Within r2SCAN, intermetallic ZnZr3 (space group Pmmn, #59) (in the unit cell of MgZr3) is found to have an electronic DOS in a window of about ±0.2 eV centered on the Fermi energy of 0.954 states/eV per atom.
Within PET-OMAD-S (machine-learned potential), VPd2Ag (space group P4/mmm) is found to have a mean atomic volume of 14.6 Å3/atom.
Within mBEEF, indium aluminum phosphide (InAlP2) (space group P3m1, #156) is found to have a mean atomic volume of 23.0 Å3/atom.
Ca3SiF2 (space group Cmcm, #63) was studied in r2SCAN, where its computed smallest valence-to-conduction band gap at the same k-point equals 1.381 eV.
intermetallic Zr2WV3 (space group R-3m, #166) was studied in r2SCAN, where its mean atomic volume equals 17.0 Å3/atom.
TiNiCuAl (space group F-43m) was studied in rMS-RPBEl, where its electronic DOS in a window of about ±0.2 eV centered on the Fermi energy equals 0.509 states/eV per atom and its ⟨v_F⟩ equals 3.364 10⁵ m/s.
Mn2BaAs2O (space group P4/mmm, #123) was studied in PBEsol (remark: doubtful), where its lattice constant a equals 4.018 Å and its c equals 6.519 Å.
Within HSE06, intermetallic Mg2HfPt3 (space group P4/mmm, #123) is found to have a softest optical mode frequency at q = 0 (negative if unstable) of 73.89 cm-1.